Calculated properties

crystal; space group; functional; mean atomic volume [Å³ per atom]
Nb4MoGe2P; I4/mcm; r2SCAN; 15.8